Computed values

Al3AgTi2 (space group R-3m, #166), neutral Al vacancy, supercell size: 24 atoms, reference: pure elements | HSE06 hybrid DFT (remark: doubtful: it includes the strain energy of another functional's geometry) | formation enthalpy 1.54 eV
WNbTa2Si8 (space group P2/m, #10), neutral Ta vacancy (site 1 of 2), supercell size: 24 atoms, reference: pure elements | rMS-RPBEl (remark: doubtful: it includes the strain energy of another functional's geometry) | formation enthalpy 4.47 eV
Ta2Ge (space group I4/mcm), neutral N interstitial, 24-atom cell, Ta-rich | OFR2 (remark: doubtful: it includes the strain energy of another functional's geometry) | formation enthalpy -0.78 eV
AgIrRu6 (space group P4/mmm, #123), neutral Ir on the Ag site, supercell size: 32 atoms, reference: pure elements | PET-OMat-S (machine-learned potential) | formation enthalpy -2.31 eV
Cd2OsC6N6 (space group P-31m, #162), neutral Cd vacancy, supercell size: 30 atoms, reference: pure elements | MACE-MPA-0+D3(BJ) (machine-learned potential) | formation enthalpy 2.88 eV
NiRuCa2Ge2 (space group P-4m2, #115), neutral Ge on the Ca site, supercell size: 24 atoms, reference: pure elements | HSE06 hybrid DFT (remark: doubtful: it includes the strain energy of another functional's geometry) | formation enthalpy 1.41 eV
SnSi5C4Ge2 (space group Pm, #6), neutral Si vacancy (site 3 of 5), supercell size: 24 atoms, reference: pure elements | DFT (PBEsol) | formation enthalpy -0.88 eV
Mo2Ti2N3 (space group I4/mmm, #139), neutral N vacancy (next to 4 Mo and 2 Ti), supercell size: 35 atoms, reference: pure elements | r2SCAN+SOC | formation enthalpy 2.43 eV
Nb5Zr3C4N4 (space group P1, #1), neutral N vacancy (site 1 of 4), supercell size: 32 atoms, reference: pure elements | r2SCAN meta-GGA | formation enthalpy 2.67 eV
Sc3SiSe2 (space group C2/c, #15), neutral Sc vacancy (site 1 of 2), supercell size: 36 atoms, reference: pure elements | r2SCAN+D3(BJ)-ATM (remark: doubtful: it includes the strain energy of another functional's geometry) | formation enthalpy 3.12 eV
SnPb2SrTe4 (space group P4/mmm, #123), neutral Sr vacancy, supercell size: 32 atoms, reference: pure elements | DFT (PBEsol) | formation enthalpy 4.70 eV
Zn4Hg2SeTe5 (space group Cm, #8), neutral Te on the Hg site (next to 2 Se and 2 Te), supercell size: 36 atoms, reference: pure elements | LAK (remark: doubtful: it includes the strain energy of another functional's geometry) | formation enthalpy 1.62 eV
Zr2CoAl8 (space group P4/mmm), neutral Al vacancy (site 3 of 3), 33-atom cell, from the pure elements | MACE-MPA-0 (machine-learned potential) | formation enthalpy 1.93 eV
AlNiScO4 (space group Imma, #74), neutral Ni vacancy, supercell size: 28 atoms, reference: pure elements | r2SCAN meta-GGA (remark: not the ground state) | formation enthalpy 3.48 eV
Ge4STe3 (space group Cm, #8), neutral O interstitial, supercell size: 32 atoms, reference: pure elements | HSE06 hybrid DFT | formation enthalpy -0.51 eV
WSc2Ba3O9 (space group P-3m1, #164), neutral Sc self-interstitial, supercell size: 30 atoms, reference: pure elements | optB88-vdW (remark: doubtful: it includes the strain energy of another functional's geometry) | formation enthalpy 3.33 eV
Al2CuTi (space group P1, #1), neutral Al vacancy (next to 9 Al and 3 Cu), supercell size: 36 atoms, reference: pure elements | r2SCAN meta-GGA | formation enthalpy 1.46 eV
ZnSnPb4Te6 (space group P1, #1), neutral Pb vacancy (site 3 of 4), supercell size: 36 atoms, reference: pure elements | r2SCAN meta-GGA (remark: doubtful: it includes the strain energy of another functional's geometry) | formation enthalpy 1.54 eV
BiIn2SbTe4 (space group P2/m, #10), neutral Te vacancy (next to 1 Bi, 3 In and 2 Sb), supercell size: 32 atoms, reference: pure elements | DFT (PBEsol) (remark: doubtful) | formation enthalpy 1.05 eV
MoTa5N6 (space group P-6, #174), neutral Ta vacancy (site 1 of 4), supercell size: 36 atoms, reference: pure elements | r2SCAN+D3(BJ) | formation enthalpy 3.37 eV
V3O7 (space group Pmmn, #59), neutral Li interstitial, 40-atom supercell, V-rich conditions | BEEF-vdW (remark: doubtful: it includes the strain energy of another functional's geometry) | formation enthalpy -2.72 eV
Pd2Sr3As3 (space group P2_1/m, #11), neutral Sr vacancy (9-fold site), supercell size: 32 atoms, reference: pure elements | OFR2 (remark: doubtful: it includes the strain energy of another functional's geometry) | formation enthalpy 3.64 eV
CuBa2GeSi2 (space group Fmmm, #69), neutral Ge vacancy, supercell size: 24 atoms, reference: pure elements | PET-OMAD-S (machine-learned potential) | formation enthalpy 2.23 eV
ZrHf3O8 (space group Amm2, #38), neutral O vacancy (site 5 of 6), supercell size: 24 atoms, reference: pure elements | HSE06 hybrid DFT (remark: doubtful) | formation enthalpy 6.27 eV
VRbSe2 (space group Fddd, #70), neutral Rb vacancy, supercell size: 32 atoms, reference: pure elements | r2SCAN meta-GGA (remark: doubtful) | formation enthalpy 2.19 eV
InScN2 (space group Pmmm, #47), neutral N vacancy (next to 6 In), supercell size: 24 atoms, reference: pure elements | MACE-MPA-0 (machine-learned potential) | formation enthalpy 0.90 eV
AgNiLaSi2 (space group P4/nmm, #129), neutral Ag vacancy, supercell size: 30 atoms, reference: pure elements | HSE06 hybrid DFT (remark: doubtful: it includes the strain energy of another functional's geometry) | formation enthalpy 1.67 eV
AgCrY2C (space group P4/mmm, #123), neutral Ag vacancy, supercell size: 30 atoms, reference: pure elements | PET-OMat-S (machine-learned potential) | formation enthalpy 1.47 eV
Mo3V8Hf (space group P3m1, #156), neutral Mo vacancy (next to 4 Mo and 12 V), supercell size: 36 atoms, reference: pure elements | r2SCAN meta-GGA | formation enthalpy 5.58 eV
SrCa2YSe4 (space group P2/m), neutral Sr interstitial, 32-atom cell, from the pure elements | AM05 (remark: doubtful: it includes the strain energy of another functional's geometry) | formation enthalpy 3.73 eV
r-BN (space group R3m), neutral B interstitial, 64-atom cell, B-rich | rVV10 | formation enthalpy 5.91 eV
Al3BP2As2 (space group Pmm2, #25), neutral P on the B site, supercell size: 72 atoms, reference: pure elements | DFT-LDA (remark: doubtful: it includes the strain energy of another functional's geometry) | formation enthalpy -0.28 eV